First-principles data

* NF3 adsorbed on amorphous InGaZnO4 with 6.9 OH per nm², coverage 0.86 per nm², intact: r2SCAN+rVV10 (remark: one small patch, and a learned potential made the glass; the surface is metastable, as it has a lower form; at best metastable, as a reacted form is lower in r2SCAN+rVV10) closest nonbonded contact between adsorbate N and surface Ga 2.85 angstrom, largest-magnitude change in F-N bond length on adsorption (signed) -0.021 angstrom
* bare ruthenium(0001), pentakis(dimethylamido)tantalum adsorbed on a full inhibitor layer of (dimethylamino)trimethylsilane (bound by SiMe3(NMe2) → SiC5H14N* + ½ H2; 1.9 per nm²), slab cell with a surface area of 1.57 nm²: r2SCAN+rVV10 shortest intermolecular H···H contact (molecule to inhibitor) 2.08 angstrom, z(Ta, precursor) − z(top heavy atom, undisturbed layer) 3.1 angstrom, net Bader charge of the adsorbed molecule 0.00 e
* OH-terminated α-cristobalite SiO2(101) bearing 4.9 single Si–OH groups per square nanometer, Sb atom (in C6H19N3Sb; bonded to 3 N, and to O of the surface) of reacted Sb(NMe2)3 (turned into C6H19N3Sb (with H from the slab, on O)), θ = 0.61 nm⁻²: r2SCAN on r2SCAN+rVV10 geometries (remark: other products may be lower) initial-state Bader charge of Sb (no core hole) 1.72 e
* m-hafnium oxide, interstitial Hf, charge +1, spin 1/2, about C1 symmetry, nucleus: O with 4 Hf at 2.11 to 2.23 Å, 2.14 Å from the atom with the most spin: PBEsol on HSE06 geometries a_iso(¹⁷O) 1.06 MHz, b(¹⁷O) in A∥ = a + 2b -3.92 MHz, ¹⁷O nuclear quadrupole coupling e²Qq/h 1.23 MHz, local spin population from Voronoi analysis 0.051 electrons
* (001) face of silicon (2×1 structure, rest of the surface covered with H), band of the Si-H stretch of SiH bonded to Cl and two Si (one mode per cell) at the reacting site before the step Cl* + H* → HCl(g) (with one atom from each of two neighbouring top atoms that aren't dimerised (SiH-Cl and SiH-H); each site atom also has an outer H), A_cell = 2.4 nm²: rev-vdW-DF2 (remark: not checked against measurements) IIR per cell (E ⊥ surface) 0.0 km/mol